Calculated properties

formula & symmetry & system & method & remark & result & experiment \\
\hline
NiGaSnSiO6 & R3 & - & DFT-PBEsol & doubtful: the cell and its end members may not have kept one structure & alloy formation enthalpy from the R3 parent compounds NiGaSi2O6 and NiGaSn2O6 60.19 meV atom⁻¹ & - \\
ZrTaC & P2/m & - & DFT (LDA) & doubtful: it includes the strain energy of another functional's geometry & alloy formation enthalpy from the P-3m1 parent compounds Zr2C and Ta2C 46.41 meV atom⁻¹ & - \\
wurtzite CdSe & - & substitutional Si on the Se site, 1 in every 18 substituted & r2SCANh & doubtful & calculated largest energy gap near the Fermi level 0.685 eV; calculated E_LUMO − E_HOMO 0.685 eV & undoped CdSe (hexagonal, P63mc): band gap = 1.8 eV \\
V2MoO6 (1 0 0) surface & P4_2/mnm & 9.3 Å thick film & DFT-PBEsol & - & work function 5.64 eV & - \\
Zr4AgZn & P4/mmm & neutral Zr-site vacancy (13-fold site), 24-atom supercell, elemental reference states & hybrid DFT (HSE06) & doubtful: it includes the strain energy of another functional's geometry & formation energy E_f 2.85 eV & - \\
BaYPd2Ga2 & P-3m1 & - & DFT-PBEsol & without LO-TO splitting & highest phonon wavenumber at q = 0 (without LO–TO splitting) 193 cm-1 & - \\
Yb3Pd4 & R-3 & - & DFT (r2SCAN) & - & unit-cell parameter a 13.02 Å; length of lattice vector c 5.720 Å & - \\
ScHfZr6 & Amm2 & neutral Hf-site vacancy, supercell size: 32 atoms & SOGGA & - & electronic density of states near the Fermi level (within about 0.4 eV) 1.146 states/eV per atom & - \\